crystal & system & functional & remark & result \\
\hline
W_Hf defect near the amorphous HfO$_{2}$/1L WSe$_{2}$ interface & 7-coordinated site (all O) in amorphous HfO$_{2}$, 5.9 Å away from interface 1 & TASK & one site in one model; the same calculation in HSE06 missed its lab check & transition level above valence band of monolayer WSe2 (+2/+1) 0.33 eV; transition level above valence band of monolayer WSe2 (+1/0) 0.41 eV \\
an O vacancy near the interface of amorphous Al2O3 on monolayer WSe2 & 5.5 Å into the amorphous Al2O3 from interface 2, at a site bonded to 3 Al & r²SCAN+rVV10 & one site in one model; a metastable level in HSE06; the same calculation in HSE06 missed its lab check & transition level above valence band of monolayer WSe2 (+1/0) 0.74 eV \\